orthorhombic LuMnSi (No. 62) | DFT-r2SCAN | ε″ (interband, 3 eV): 10 | ε″ (interband, 5 eV): 8.0
tetragonal K2PdAt4 (No. 123) | r2SCAN + SOC | VB spin splitting: 0.00 meV | linear-in-k valence-band spin-splitting parameter: 0.00 eV Å | energy separation of the spin-split conduction bands: 0.00 meV | conduction-band spin-splitting coefficient α: 0.00 eV Å
rhombohedral Sc4AuZnGa2 (No. 166) | DFT-r2SCAN | mean Sc Bader volume: 11.9 Å³ | mean Au Bader volume: 29.2 Å³ | mean Zn Bader volume: 22.9 Å³ | mean Ga Bader volume: 25.7 Å³
triclinic ScPSe3S (No. 2) | r2SCAN+rVV10 | V_zz(Sc): 1.51 ×10²¹ V/m² | Sc-site field-gradient asymmetry parameter: 0.61 | absolute value of eQV_zz/h at the scandium nucleus: 8.05 MHz | position of the highest-frequency peak in the scandium NQR spectrum: 1.66 MHz | V_zz(P): -1.23 ×10²¹ V/m² | P-site field-gradient asymmetry parameter: 0.24
trigonal BaPdTeO6 (No. 149) | DFT-r2SCAN | modulus of rigidity (G): 41.2 GPa | Young modulus: 109 GPa | Poisson's ratio σ: 0.32 | crystal density: 5.63 g cm⁻³ | bulk modulus B: 95.6 GPa | universal anisotropy: 0.82
monoclinic C4H14Cl4HgN2 (No. 14) | r2SCAN+rVV10 | density of states effective mass of holes: 2.9 m₀ | VB effective density of states at 300 K: 1.2e+20 per cm³ | energy spacing of the two uppermost valence bands: 0.00 eV
monoclinic C12H9BrClN3O3 (No. 9) | r2SCAN+rVV10 | C44: 4.7 GPa | C55: 6.9 GPa | C66: 3.5 GPa | C15: 0.6 GPa | C25: 0.6 GPa | C35: 4.3 GPa
tetragonal CaAgRuF6 (No. 102) | r2SCAN shifted to the HSE06 gap | ordinary index n_o at 589 nm (E ⊥ c): 1.61 | index of refraction along c at a wavelength of 589 nm: 1.63
monoclinic Ag2HgSiSeS3 (No. 8) | GW (G0W0 from r2SCAN) | calculated smallest direct gap: 1.59 eV | quasiparticle residue at the top of the valence band: 0.76 | renormalisation factor Z at the conduction-band minimum: 0.79 | calculated energy gap including spin-orbit interaction: 1.41 eV | calculated minimum vertical band gap in the presence of SOC: 1.58 eV
tetragonal Ca4MgAu5 (No. 123) | DFT-r2SCAN | unscreened Drude plasma energy: 6.39 eV | minimum unscreened plasma energy over polarizations: 6.20 eV | lowest plasmon energy: 10.64 eV | plasmonic figure of merit −ε′/ε″ at 633 nm: 0.63 | absorptance averaged over the solar spectrum in the opaque limit: 27 % | visible light transmission (VLT) through a 10 nm film: 41 %
monoclinic Ca3Ga4Ge2 (No. 12) | DFT-r2SCAN | formation energy from the elements: -0.61 eV atom⁻¹
triclinic C3H8N10O (No. 2) | r2SCAN+rVV10 | NN H–N separation: 1.02 angstrom | NN C–H separation: 1.08 angstrom | NN C–O separation: 1.26 angstrom | NN C–N separation: 1.29 angstrom | minimum N–N interatomic distance: 1.29 angstrom
MgZn2Al (Cmcm) | DFT-r2SCAN | minimum Zn–Zn interatomic distance: 2.55 angstrom | NN Zn–Al separation: 2.59 angstrom | NN Mg–Al separation: 2.85 angstrom
rhombohedral MnIn2TiO6 (No. 146) | r2SCAN+U shifted to the HSE06 gap | calculated absorption onset energy minus bandgap: 0.44 eV | optical absorption edge at 10 μm⁻¹ (direct transitions only): 3.41 eV | α at 589 nm (direct transitions only): 0.00 per μm | ideal solar conversion efficiency of a 0.5 micron thick PV cell without phonon-assisted absorption: 4.0 %
La2HfFe9 (R-3m) | DFT-r2SCAN | formation energy from the elements: 0.13 eV atom⁻¹
rhombohedral K4NaF6 (No. 167) | DFT-r2SCAN | V_zz(Na): -0.13 ×10²¹ V/m² | Na-site field-gradient asymmetry parameter: 0.00 | absolute value of eQV_zz/h at the sodium nucleus: 0.328 MHz | position of the highest-frequency peak in the sodium NQR spectrum: 0.164 MHz | V_zz(F): 7.31 ×10²¹ V/m² | F-site field-gradient asymmetry parameter: 0.08
triclinic C11H19NO6 (No. 2) | DFT-HSE06 | calculated smallest direct gap: 6.46 eV | calculated energy gap including spin-orbit interaction: 6.46 eV
rhombohedral TiVC2 (No. 166) | DFT-r2SCAN | NN V–C separation: 2.09 angstrom | NN Ti–C separation: 2.14 angstrom
orthorhombic Ca2Cu2In (No. 65) | DFT-r2SCAN | bare plasma frequency ω_pl: 5.36 eV | root mean square (RMS) electron velocity on the Fermi surface: 6.57 ×10⁵ m/s | resistivity–mean free path product (ρλ): 12.8 ×10⁻¹⁶ Ω m² | plasma frequency along the direction where it is lowest: 4.69 eV | largest principal value of ω_p: 5.69 eV | best-axis ρλ: 11.2 ×10⁻¹⁶ Ω m²
Nb2Ru5Ge (Pbam) | DFT-r2SCAN | real part of the dielectric constant at a wavelength of 633 nm: 18 | imaginary permittivity ε″ at 633 nm: 30
tetragonal Rb3RuOF5 (No. 107) | DFT-r2SCAN | Rb 4p PDOS per atom integrated over occupied states: 6.0 | occupied Rb 4p band centre relative to the VBM: -10.79 eV | Ru 4d PDOS per atom integrated over occupied states: 5.8 | occupied Ru 4d band centre relative to the VBM: -3.28 eV | O 2p PDOS per atom integrated over occupied states: 4.8 | occupied O 2p band centre relative to the VBM: -3.32 eV
triclinic NaInGe2Cl8 (No. 2) | r2SCAN+rVV10 | In 5s PDOS per atom integrated over occupied states: 0.8 | occupied In 5s band centre relative to the VBM: -6.77 eV | In 5p PDOS per atom integrated over occupied states: 1.4 | Ge 4s PDOS per atom integrated over occupied states: 1.9 | occupied Ge 4s band centre relative to the VBM: -5.21 eV | Ge 4p PDOS per atom integrated over occupied states: 1.6
LaCu6Ga4 (P-6m2) | DFT-r2SCAN | ε″ (interband, 0.5 eV): 113 | ε″ (interband, 0.75 eV): 56 | ε″ (interband, 1 eV): 40 | ε″ (interband, 1.25 eV): 33 | ε″ (interband, 1.5 eV): 27 | ε″ (interband, 2 eV): 14
tetragonal Sc2InAlC (No. 123) | DFT-r2SCAN | CIE L*: 76 | a* coordinate in CIELAB color space: 1 | b* value: 1 | metric chroma C*_ab: 2
stannite Cu2ZnGeSe4 (I-42m) | DFT-r2SCAN | C11: 93.0 GPa | C12: 55.4 GPa | C13: 55.8 GPa | C33: 92.9 GPa | C44: 41.9 GPa | C66: 41.1 GPa
orthorhombic Y6SnSe4 (No. 63) | DFT-HSE06 | calculated E_gap: 0.00 eV
triclinic Mg3FeO4 (No. 2) | r2SCAN+U | magnetization M: 0.00 μB/atom
tetragonal La4Ni3Sb8 (No. 115) | r2SCAN+rVV10 | real part of the dielectric constant at a wavelength of 633 nm: 0.08 | imaginary permittivity ε″ at 633 nm: 9.0
orthorhombic Zr3PdPt2Ga2Al (No. 38) | DFT-r2SCAN | absolute value of eQV_zz/h at the gallium nucleus: 10.3 MHz | position of the highest-frequency peak in the gallium NQR spectrum: 5.63 MHz | V_zz(Al): -0.65 ×10²¹ V/m² | Al-site field-gradient asymmetry parameter: 0.85 | absolute value of eQV_zz/h at the aluminum nucleus: 2.30 MHz | position of the highest-frequency peak in the aluminum NQR spectrum: 0.624 MHz
monoclinic RbCO2F (No. 11) | DFT-r2SCAN | energy spacing of the two uppermost valence bands: 0.03 eV
tetragonal RuPdGa2 (No. 123) | DFT-r2SCAN | absolute value of eQV_zz/h at the palladium nucleus: 87.8 MHz | position of the highest-frequency peak in the palladium NQR spectrum: 26.3 MHz | V_zz(Ga): 4.58 ×10²¹ V/m² | Ga-site field-gradient asymmetry parameter: 0.50 | absolute value of eQV_zz/h at the gallium nucleus: 18.9 MHz | position of the highest-frequency peak in the gallium NQR spectrum: 9.86 MHz
Cs2ZnV3F12 (R-3m) | r2SCAN+U | calculated band gap of the insulating spin channel: 6.64 eV